Computed values

Formula  Symmetry  Case  Theory  Remark  Result
Nb2CrFe3  P6_3/mmc, #194  (10-10) slab, 12.5 Å thick film  BEEF-vdW  doubtful  density of states N(E) averaged over approximately EF ± 0.2 eV 1.450 states/eV per atom; spin polarization P close to the Fermi level -11.37 %; max. atomic spin moment ms 2.000 μ_B
Au2Ag  I4/mmm, #139  (001) slab, 6.1 Å thick film  BEEF-vdW  -  density of states N(E) averaged over approximately EF ± 0.2 eV 0.355 states/eV per atom
TaNb2Al  P4/mmm, #123  (110) slab, 7.2 Å thick film  PBEsol  -  density of states N(E) averaged over approximately EF ± 0.2 eV 1.183 states/eV per atom
Y6P5As  C2/m, #12  (010) slab, 11.9 Å thick film  HSE06  -  density of states N(E) averaged over approximately EF ± 0.2 eV 0.051 states/eV per atom
ordered VTa0.5Nb0.5O4  Immm, #71  (001) slab, 10.0 Å thick film  PBEsol  -  density of states N(E) averaged over approximately EF ± 0.2 eV 0.487 states/eV per atom; spin polarization P close to the Fermi level 91.02 %; max. atomic spin moment ms 1.406 μ_B
Hf3PtAl3Ge2  P-62m, #189  (10-10) slab, 5.9 Å thick film  PBEsol  -  density of states N(E) averaged over approximately EF ± 0.2 eV 0.636 states/eV per atom
Mg5PdCu4  P4/mmm, #123  (110) slab, 6.6 Å thick film  r²SCAN+SOC  -  density of states N(E) averaged over approximately EF ± 0.2 eV 0.368 states/eV per atom
HfTa2Nb2  R-3m  -  r2SCAN  -  density of states N(E) averaged over approximately EF ± 0.2 eV 1.304 states/eV per atom
Ta5W4Cu  P4/mmm, #123  (110) slab, 9.1 Å thick film  LDA  -  density of states N(E) averaged over approximately EF ± 0.2 eV 0.869 states/eV per atom
Ca3Pd2Au7  C2/m, #12  (100) slab, 9.0 Å thick film  r2SCAN  -  density of states N(E) averaged over approximately EF ± 0.2 eV 0.318 states/eV per atom
LaTa2Fe3  P4/mmm, #123  (110) slab, 6.4 Å thick film  r²SCAN+rVV10  -  density of states N(E) averaged over approximately EF ± 0.2 eV 0.906 states/eV per atom; spin polarization P close to the Fermi level -13.31 %; max. atomic spin moment ms 2.464 μ_B
Sc2ZrCo3  P4/mmm  (110) surface, 8.8 Å film  PBEsol  -  density of states N(E) averaged over approximately EF ± 0.2 eV 0.736 states/eV per atom; max. atomic spin moment ms 0.000 μ_B
Mo3Ru2Ni  P-6m2, #187  (11-20) slab, 6.8 Å thick film  LDA  -  density of states N(E) averaged over approximately EF ± 0.2 eV 1.067 states/eV per atom
SrIrNiSb2  P4/nmm, #129  -  BLYP  -  density of states N(E) averaged over approximately EF ± 0.2 eV 0.522 states/eV per atom
LaY4Al5  P4/mmm, #123  -  HSE03+SOC  -  density of states N(E) averaged over approximately EF ± 0.2 eV 0.317 states/eV per atom
Fe2Co3Ni2  R3m, #160  (11-20) slab, 6.2 Å thick film  optPBE-vdW  -  density of states N(E) averaged over approximately EF ± 0.2 eV 1.148 states/eV per atom; spin polarization P close to the Fermi level -75.64 %; max. atomic spin moment ms 2.955 μ_B